Computed values

Within r²SCAN+U shifted to the HSE06 gap, triclinic Li4MnNb2WO12 (space group P1, no. 1) is found to have a threshold energy for direct absorption of 1 per micrometer of 3.34 eV, a computed optical absorption onset relative to E_g of 0.13 eV, a threshold energy for direct absorption of 10 per micrometer of 3.55 eV, a direct-transition absorption coefficient α(589 nm) of 0.00 per μm and a limiting efficiency of a 0.5-micrometre-thick solar cell based on the direct absorption spectrum of 2.0 %.

Y4CTe2S (space group P2/m) was studied in DFT (r2SCAN), where its ΔH_f equals -1.5 eV atom⁻¹.

SrLaAgZn (space group P4mm) was studied in DFT (r2SCAN), where its density of states at the Fermi energy equals 0.73 per eV per atom.

Sc2SnP (space group R-3m) was studied in DFT (r2SCAN), where its absorptive part of the interband relative permittivity at 3 eV equals 14 and its absorptive part of the interband relative permittivity at 5 eV equals 6.9.